glassy Si₂N₂O, reaction Si-O + HF → Si-F + H-O of one molecule with one Si-O bond, one bond selected for low E_TS, r = 1.63 Å, θ(Si–O–Si) = 122°, nearest neighbors of attacked Si: 3 O and 1 N, of leaving O: 2 Si by rev-vdW-DF2 on r²SCAN+rVV10 geometries (remark: barely checked against measurements; a learned potential made the glass; probably about 0.2 eV too low, to judge by coupled cluster on molecules; the attacked bond doesn't fully break) -> transition-state energy relative to the gas-phase molecule and pristine glass 0.38 eV, E_TS − E(lowest state of the molecule beside the bond) 0.91 eV
glassy SiO₂, reaction Si-O + H2S → Si-SH + H-O of one molecule with one Si-O bond, mean from a sample of 3 typical bonds by r²SCAN+rVV10 (remark: barely checked against measurements; a learned potential made the glass; probably about 0.2 eV too low, to judge by coupled cluster on molecules) -> transition-state energy relative to the gas-phase molecule and pristine glass 1.99 eV, E_TS − E(lowest state of the molecule beside the bond) 2.09 eV
amorphous Ta₂O₅ with 4.7 OH per 100 Å² of surface, reaction O-H* + Hf(NMe2)4 → O-Hf(NMe2)3* + HNMe2 (Hf(NMe2)4 = tetrakis(dimethylamido)hafnium) at a full inhibitor layer of acetic acid (bound by AcOH + OH* → C2H3O2* + H2O; 3.9 per nm²), less one molecule per cell,, simulation cell cross-section 1.27 nm² by r²SCAN+rVV10 (remark: not checked against measurements; from a constrained structure, not a true saddle; one patch of a glass that a learned potential made; the slab has a lower form) -> transition-state energy referenced to the reactants at infinite separation -1.65 eV
bare molybdenum(110), reaction Mo(PhEt)2 → C16H19Mo* + H* (by C-H scission; Mo(PhEt)2 = bis(ethylbenzene)molybdenum) at a full inhibitor layer of butanethiol (bound by BuSH → C4H9S* + ½ H2; 5.9 per nm²), less one molecule per cell,, simulation cell cross-section 1.54 nm² by r²SCAN+rVV10 (remark: not checked against measurements; a structure isn't fully relaxed; an unconfirmed saddle) -> transition-state energy referenced to the reactants at infinite separation 1.20 eV, E_TS(inhibited) − E_TS(uninhibited), each at its best site 4.72 eV
amorphous MoO₃ slab with a surface OH density of 4.1 per nm², modeling the native oxide on molybdenum, reaction O-H* + MoCl5 → O-MoCl4* + HCl at a full inhibitor layer of ethanol (bound by EtOH + OH* → C2H5O* + H2O; 3.4 per nm²), less one molecule per cell,, simulation cell cross-section 1.46 nm² by rev-vdW-DF2//r²SCAN+rVV10 (remark: not checked against measurements; a structure isn't fully relaxed; from a constrained structure, not a true saddle; its electronic state is in doubt; one patch of a glass that a learned potential made; the top may be a constrained point on the way into the layer) -> transition-state energy referenced to the reactants at infinite separation -0.83 eV, energy barrier with respect to the adsorbed state 0.51 eV, E_TS(inhibited) − E_TS(uninhibited), each at its best site -0.61 eV
bare W(110), reaction HfCp(NMe2)3 → Hf(C5H5)(NMe2)2* + NMe2* (HfCp(NMe2)3 = (cyclopentadienyl)tris(dimethylamido)hafnium) at a full inhibitor layer of bis(dimethylamino)dimethylsilane (bound by SiMe2(NMe2)2 → SiC4H12N* + C2H6N*; 1.3 per nm²), 1.48 nm² cell by rev-vdW-DF2//r²SCAN+rVV10 (remark: not checked against measurements; an unconfirmed saddle; the inhibitors move aside, over an unknown barrier) -> transition-state energy referenced to the reactants at infinite separation 2.33 eV, energy barrier with respect to the adsorbed state 2.95 eV, E_TS(inhibited) − E_TS(uninhibited), each at its best site 4.71 eV
hydrogenated amorphous SiC with 42 atomic percent hydrogen (simulated as Si₄₀C₄₄H₆₀), reaction Si-H + HCl → Si-Cl + H2 of one molecule with one Si-H bond, at one 1.49 Å bond picked for a low transition state and for a low product, with the attacked Si bonded to 1 H and 3 C, and the leaving H to 1 Si by PBE0-D3(BJ) on r²SCAN+rVV10 geometries (remark: barely checked against measurements; the glass is a bond-switching model; probably about 0.2 eV too low, to judge by coupled cluster on molecules) -> transition-state energy relative to the gas-phase molecule and pristine glass 0.70 eV, E_TS − E(lowest state of the molecule beside the bond) 0.71 eV
amorphous InGaZnO₄ with 6.9 OH per 100 Å² of surface, reaction O-[C3H9Si]* + MoO2Cl2 → O-MoO2Cl* + [C3H9Si]Cl at a full inhibitor layer of (dimethylamino)trimethylsilane (bound by SiMe3(NMe2) + H* → SiC3H9* + C2H7N; 3.4 per nm²), simulation cell cross-section 1.16 nm² by r²SCAN+rVV10 (remark: not checked against measurements; one patch of a glass that a learned potential made; the slab has a lower form) -> transition-state energy referenced to the reactants at infinite separation 1.75 eV, energy barrier with respect to the adsorbed state 2.08 eV, final-state energy with products adsorbed, relative to reactants at infinite separation 1.38 eV, reaction energy between isolated reactants and isolated products -0.47 eV